Computed values

formula; symmetry; system; method; remark; displacement of the O atom from the nearest ideal Co lattice site [Å]
CoSi₂; Fm3̄m, cubic; interstitial oxygen atom, forcing a single Co atom off its regular site; r²SCAN; "another form may be the real one; another form has nearly the same energy"; 0.97